{"compound": "monoclinic Ga2Se3(010) with a rhombohedral SrCN2(01-12) overlayer", "method": "r2SCAN+rVV10 with HSE06 band edges", "hole barrier from the film into the substrate [eV]": -1.13, "electron barrier from the substrate into the film [eV]": 1.22}
{"compound": "ZnO/Mg0.1875Cd0.1875Zn0.625O heterostructure on Cd0.25Zn0.75O(0001)", "method": "HSE06 + spin-orbit coupling", "remark": "this method failed a lab check: barrier for holes", "hole barrier from the first layer into the second layer [eV]": 0.0839}
{"compound": "cubic LiBr(100)/orthorhombic Zn2SnO4(001) [spinel (100)]", "method": "r2SCAN+rVV10", "shortest distance across the interface [angstrom]": 1.90}
{"compound": "body-centered tetragonal In(101)/layered LiNbO2(0001)", "method": "r2SCAN+rVV10", "shortest distance across the interface [angstrom]": 3.00, "interfacial dipole shift [eV]": 2.36}
{"compound": "Fe6Si2H", "space_group": "Fm-3m", "method": "DFT (r2SCAN)", "incompressibility [GPa]": 169}
{"compound": "Pm-3m BaMoO3(100) on Pnma SrHfO3(010)", "method": "r2SCAN+rVV10", "shortest distance across the interface [angstrom]": 1.99, "interfacial dipole shift [eV]": 1.82}
{"compound": "Fm-3m CoSi2(111) on P-3m1 CaMg2Bi2(0001)", "method": "r2SCAN+rVV10", "remark": "this method failed a lab check: work of separation", "work of separation [J/m²]": 1.18}
{"compound": "cubic BaF2(111)/cubic Xe(111), lattice match 3", "method": "r2SCAN+rVV10", "work of separation [J/m²]": 0.132, "shortest distance across the interface [angstrom]": 3.52, "interfacial dipole shift [eV]": 0.103}
{"compound": "P63/mmc WB2(0001) on 4H SiC(10-10), fit 3", "method": "r2SCAN+rVV10", "shortest distance across the interface [angstrom]": 2.09, "interfacial dipole shift [eV]": -0.0273}
{"compound": "P63/mmc AuSn(10-11) on Fm-3m MgO(100)", "method": "r2SCAN+rVV10 with HSE06 band edges", "remark": "this method failed a lab check: a barrier's change between two metals on one substrate", "n-type Schottky barrier height [eV]": 4.05, "p-type Schottky barrier height [eV]": 2.65}
{"compound": "trigonal GeO2(10-10) with a rhombohedral Fe2O3(01-12) overlayer", "method": "r2SCAN+rVV10 with HSE06 band edges", "hole barrier from the film into the substrate [eV]": 1.66, "electron barrier from the substrate into the film [eV]": -0.331}
{"compound": "cubic ZrC(100)/fcc Al(111)", "method": "r2SCAN+rVV10", "work of separation [J/m²]": 2.15, "shortest distance across the interface [angstrom]": 2.04, "Φ(film) − Φ(substrate) [eV]": -0.0113}
{"compound": "fcc Cu(111)/rock-salt MgO(100) interface", "method": "r2SCAN+rVV10 with HSE06 band edges", "remark": "this method failed a lab check: a barrier's change between two metals on one substrate", "n-type Schottky barrier height [eV]": 3.61, "p-type Schottky barrier height [eV]": 3.09}
{"compound": "Fd-3m LuRh2(100) on Pmc21 AlGaN2(100) [wurtzite (11-20)]", "method": "r2SCAN+rVV10", "remark": "this method failed a lab check: work of separation", "work of separation [J/m²]": 2.94}
{"compound": "tetragonal Ba2Nb5O9(001)/zinc-blende AlSb(100), lattice match 2", "method": "r2SCAN+rVV10", "remark": "this method failed a lab check: work of separation", "work of separation [J/m²]": 1.46}
{"compound": "MoSeS on Mo0.25W0.75Te2", "method": "HSE06 with r2SCAN's spin-orbit shift", "theoretical Eg(bottom layer) [eV]": 1.22, "theoretical Eg(top layer) [eV]": 1.94}
{"compound": "Ni2Si on In2AsP(110)", "method": "r2SCAN with HSE06 band edges", "remark": "this method failed a lab check: a barrier's change between two contacts on one III–V crystal; this method failed a lab check: a barrier's change between two nitrides or other such compounds on Si or Ge", "n-type Schottky barrier height [eV]": -0.129, "p-type Schottky barrier height [eV]": 0.880}
{"compound": "Fm-3m PbS(100) on F-43m SiC(110)", "method": "r2SCAN+rVV10", "work of separation [J/m²]": 1.28, "shortest distance across the interface [angstrom]": 1.85, "interfacial dipole shift [eV]": -1.27}
{"compound": "α-Ti3AlC2(0001)/cubic Li3Sb(110) interface, lattice match 2", "method": "r2SCAN+rVV10 with HSE06 band edges", "remark": "this method failed a lab check: a barrier's change between two metals on one substrate", "n-type Schottky barrier height [eV]": 0.0680, "p-type Schottky barrier height [eV]": 0.960}
{"compound": "Ge/In0.25Al0.75As heterostructure on GaAs(110)", "method": "HSE06 + spin-orbit coupling", "hole barrier from the first layer into the second layer [eV]": 0.930, "theoretical Eg(first layer) [eV]": 0.711, "theoretical Eg(second layer) [eV]": 1.66}
{"compound": "Fm-3m NaBr(100) on Pm-3m KMnF3(100)", "method": "r2SCAN+rVV10 with HSE06 band edges", "hole barrier from the film into the substrate [eV]": 0.113, "electron barrier from the substrate into the film [eV]": 0.374}
{"compound": "hexagonal MnAs(10-10)/cubic ZnSe(100)", "method": "r2SCAN+rVV10", "shortest distance across the interface [angstrom]": 2.45, "interfacial dipole shift [eV]": -1.43}
{"compound": "Fm-3m Pt(100) on Fm-3m CaF2(111)", "method": "r2SCAN+rVV10 with HSE06 band edges", "remark": "this method failed a lab check: a barrier's change between two metals on one substrate", "n-type Schottky barrier height [eV]": 4.72, "p-type Schottky barrier height [eV]": 4.77}
{"compound": "cubic CsCl(110)/cubic InP(110)", "method": "r2SCAN+rVV10", "work of separation [J/m²]": 0.369, "shortest distance across the interface [angstrom]": 3.08, "interfacial dipole shift [eV]": -1.99}